| crystal | symmetry | system | functional | remark | result |
|---|---|---|---|---|---|
| monoclinic zirconium(IV) oxide | P2₁/c | interstitial Fe, charge +3, 3 unpaired electrons, no free-carrier scattering, 1e20 defects/cm³ | HSE06 (partly with r²SCAN force constants) + T-matrix and Boltzmann transport | the same calculation in r2SCAN missed its lab check on dopants that give free carriers; the defect's scattering is probably a little low; leaves out scattering by the defect's spin or reorientation; the host's anharmonic force constants fit less well than usual | mean phonon-defect scattering rate at 1.5 THz (force-constant perturbation only) 4.5 ns⁻¹; mean phonon-defect scattering rate at 2 THz (force-constant perturbation only) 13 ns⁻¹; mean phonon-defect scattering rate at 3 THz (force-constant perturbation only) 52 ns⁻¹; mean phonon-defect scattering rate at 4 THz (force-constant perturbation only) 120 ns⁻¹; mean phonon-defect scattering rate at 6 THz (force-constant perturbation only) 170 ns⁻¹; mean phonon-defect scattering rate at 8 THz (force-constant perturbation only) 180 ns⁻¹ |
| IGZO (ZnInGaO₄) | R3m | Zr atom occupying a Zn lattice site, ordered model, charge +2, no free-carrier scattering, 1e20 defects/cm³ | r²SCAN + T-matrix and Boltzmann transport | this method missed its lab check on dopants that give free carriers; the defect's scattering is probably a little low; the real, disordered material conducts heat much less well | mean phonon-defect scattering rate at 1.5 THz (force-constant perturbation only) 1.4 ns⁻¹; mean phonon-defect scattering rate at 2 THz (force-constant perturbation only) 6.8 ns⁻¹ |
| monoclinic HfO2 | P21/c | interstitial P, charge +3, no free-carrier scattering, 1e20 defects/cm³ | r²SCAN + T-matrix and Boltzmann transport | this method missed its lab check on dopants that give free carriers; the defect's scattering is probably a little low; the host's anharmonic force constants fit less well than usual | mean phonon-defect scattering rate at 1.5 THz (force-constant perturbation only) 6.7 ns⁻¹; mean phonon-defect scattering rate at 2 THz (force-constant perturbation only) 25 ns⁻¹; mean phonon-defect scattering rate at 3 THz (force-constant perturbation only) 110 ns⁻¹; mean phonon-defect scattering rate at 4 THz (force-constant perturbation only) 150 ns⁻¹; mean phonon-defect scattering rate at 6 THz (force-constant perturbation only) 160 ns⁻¹; mean phonon-defect scattering rate at 8 THz (force-constant perturbation only) 200 ns⁻¹ |
| cubic boron monophosphide | - | interstitial C, neutral, 1e20 defects/cm³ | PBEsol (partly with r²SCAN force constants) + T-matrix and Boltzmann transport | the same calculation in r2SCAN missed its lab check; from a small supercell, whose images affect the defect strongly; the force constants are rough | mean phonon-defect scattering rate at 1.5 THz (force-constant perturbation only) 1.5 ns⁻¹; mean phonon-defect scattering rate at 2 THz (force-constant perturbation only) 6.4 ns⁻¹; mean phonon-defect scattering rate at 3 THz (force-constant perturbation only) 110 ns⁻¹; mean phonon-defect scattering rate at 4 THz (force-constant perturbation only) 270 ns⁻¹; mean phonon-defect scattering rate at 6 THz (force-constant perturbation only) 150 ns⁻¹; mean phonon-defect scattering rate at 8 THz (force-constant perturbation only) 100 ns⁻¹ |
| wurtzite GaN | P63mc | Si on N's site, neutral, 1 unpaired electron, 1e20 defects/cm³ | PBEsol (partly with r²SCAN force constants) + T-matrix and Boltzmann transport | the same calculation in r2SCAN missed its lab check; leaves out scattering by the defect's spin or reorientation; the change in the bonds probably reaches beyond the atoms calculated; from a small supercell, whose images affect the defect strongly | mean phonon-defect scattering rate at 1 THz (force-constant perturbation only) 0.84 ns⁻¹; mean phonon-defect scattering rate at 1.5 THz (force-constant perturbation only) 5.2 ns⁻¹; mean phonon-defect scattering rate at 2 THz (force-constant perturbation only) 22 ns⁻¹; mean phonon-defect scattering rate at 3 THz (force-constant perturbation only) 130 ns⁻¹; mean phonon-defect scattering rate at 4 THz (force-constant perturbation only) 150 ns⁻¹; mean phonon-defect scattering rate at 6 THz (force-constant perturbation only) 79 ns⁻¹ |
| indium monophosphide (InP) | - | Sr atom occupying an In lattice site, charge -1, no free-carrier scattering, 1e20 defects/cm³ | r²SCAN + T-matrix and Boltzmann transport | this method missed its lab check on dopants that give free carriers; the defect's scattering is probably a little low | mean phonon-defect scattering rate at 0.5 THz (force-constant perturbation only) 0.31 ns⁻¹; mean phonon-defect scattering rate at 1 THz (force-constant perturbation only) 34 ns⁻¹; mean phonon-defect scattering rate at 1.5 THz (force-constant perturbation only) 71 ns⁻¹; mean phonon-defect scattering rate at 2 THz (force-constant perturbation only) 63 ns⁻¹; mean phonon-defect scattering rate at 3 THz (force-constant perturbation only) 37 ns⁻¹ |
| indium monoarsenide (InAs) | - | H atom occupying an As lattice site, neutral, H relaxed off the site, like an interstitial beside a vacancy, 1e20 defects/cm³ | HSE06 (partly with r²SCAN force constants) + T-matrix and Boltzmann transport | the same calculation in r2SCAN missed its lab check; from a small supercell, whose images affect the defect strongly | mean phonon-defect scattering rate at 0.5 THz (force-constant perturbation only) 0.38 ns⁻¹; mean phonon-defect scattering rate at 1 THz (force-constant perturbation only) 25 ns⁻¹; mean phonon-defect scattering rate at 1.5 THz (force-constant perturbation only) 73 ns⁻¹; mean phonon-defect scattering rate at 2 THz (force-constant perturbation only) 83 ns⁻¹ |
| α-aluminum(III) oxide | R-3c | interstitial Ni, neutral, 1e20 defects/cm³ | HSE06 (partly with r²SCAN force constants) + T-matrix and Boltzmann transport | the same calculation in r2SCAN missed its lab check | mean phonon-defect scattering rate at 2 THz (force-constant perturbation only) 3.6 ns⁻¹; mean phonon-defect scattering rate at 3 THz (force-constant perturbation only) 36 ns⁻¹; mean phonon-defect scattering rate at 4 THz (force-constant perturbation only) 200 ns⁻¹; mean phonon-defect scattering rate at 6 THz (force-constant perturbation only) 160 ns⁻¹; mean phonon-defect scattering rate at 8 THz (force-constant perturbation only) 150 ns⁻¹; mean phonon-defect scattering rate at 12 THz (force-constant perturbation only) 170 ns⁻¹ |
| 4H-carborundum | P6₃mc | Re atom occupying a C lattice site, 4H polytype, quasi-cubic (k) C site, charge +3, Re relaxed off the site, no free-carrier scattering, 1e20 defects/cm³ | PBEsol (partly with r²SCAN force constants) + T-matrix and Boltzmann transport | the same calculation in r2SCAN missed its lab check on dopants that give free carriers; the defect's scattering is probably a little low; from a small supercell, whose images affect the defect strongly | mean phonon-defect scattering rate at 2 THz (force-constant perturbation only) 0.34 ns⁻¹; mean phonon-defect scattering rate at 3 THz (force-constant perturbation only) 1.9 ns⁻¹; mean phonon-defect scattering rate at 4 THz (force-constant perturbation only) 7.7 ns⁻¹; mean phonon-defect scattering rate at 6 THz (force-constant perturbation only) 130 ns⁻¹; mean phonon-defect scattering rate at 8 THz (force-constant perturbation only) 160 ns⁻¹; mean phonon-defect scattering rate at 12 THz (force-constant perturbation only) 200 ns⁻¹ |